First-principles data

## ordered Ba1.5Sr1.5Sn0.5Ge0.5O in #166
DFT-PBEsol results
remark: doubtful: the cell and its end members may not have kept one structure
alloy formation enthalpy from the R-3m parent compounds Ba3Sr3Sn2O2 and Ba3Sr3Ge2O2: 2.852 meV atom⁻¹

## Rb2YScS4, (11-20) film, about 8 Å thick
DFT-HSE06 results
calculated direct band gap: 3.286 eV

## C3Nb3Ta2V in #156, neutral niobium-on-tantalum antisite defect (site 2 of 2), calculated in a cell of 36 atoms
DFT-PBEsol results
N(E) within ~0.4 eV of EF: 0.483 states/eV per atom

## IrLaSn in #157, arsenic incorporated on the tin sublattice, 1 of 9 replaced
DFT-PBEsol results
substitutional energy: -0.1 eV

## InO4V in #63, iridium incorporated on the indium sublattice, 1 of 6 replaced
DD-r2SCANH results
calculated widest DOS gap near the Fermi level EF: 4.188 eV
calculated HOMO-LUMO gap: 4.188 eV

## O5Sc2Sr2 in #12
SevenNet-0 (machine-learned potential) results
volume: 15 Å3/atom

## ordered CoGa0.25Al0.75 in #47, iron incorporated on the aluminum sublattice (site 2 of 2), 1 of 12 replaced
DFT-r2SCAN results
remark: doubtful
unit-cell edge length a: 2.891 Å
b-axis lattice constant: 3.978 Å
c lattice constant: 7.951 Å
avg. dopant–NN distance (8 neighbors): 2.453 Å
relative change in mean atomic volume: 1.050 %

## AuCa2CuP2 in #187
rev-vdW-DF2 results
remark: doubtful: the average over energy may be far from the value at the Fermi level itself, and can even change the other way
N(E) within ~0.4 eV of EF: 0.258 states/eV per atom

## HfPt3S3Se5 in #8, neutral sulfur vacancy (site 3 of 3), 24-site supercell, all Δμ = 0 relative to the elemental phases
r2SCAN+D3(BJ) results
ΔEf: 2.1 eV

## BaCa3Pd in #221, neutral palladium vacancy, 40-site supercell, all Δμ = 0 relative to the elemental phases
SevenNet-0 (machine-learned potential) results
ΔEf: 1.4 eV

## CaCuNSr in #63
DFT-r2SCAN results
GH: 29.69 GPa
E_VRH: 73.89 GPa
Poisson's ratio from the Hill-averaged bulk and shear moduli: 0.244
isotropic aggregate VP: 4.692 km/s
shear sound speed (polycrystalline): 2.729 km/s
Debye characteristic temperature from elastic data: 324.8 K

## Al7Cu in #1, neutral copper-on-aluminum antisite defect (next to 12 Al), Al-rich limit, 32-atom supercell
PET-MAD-S 1.6 (machine-learned potential) results
ΔEf: -0.2 eV